Q: What does r2SCAN on HSE06 geometries give for Fe on Y's site in cubic Y2O3 (space group Ia-3) (charge -2, spin 3/2, on the Y site with 6 O at a mean 2.28 Å, about C1 symmetry, nucleus: Y with 6 O at 2.25 to 2.36 Å, 3.2 Å from the atom with the most spin, mean of 2 alike) (remark: hardly checked against measurements for such a metal; the isotropic part lacks core polarization)?
A: The isotropic ⁸⁹Y hyperfine coupling a is 3.87 MHz and the axial ⁸⁹Y hyperfine coupling b (A∥ = a + 2b) is 0.53 MHz.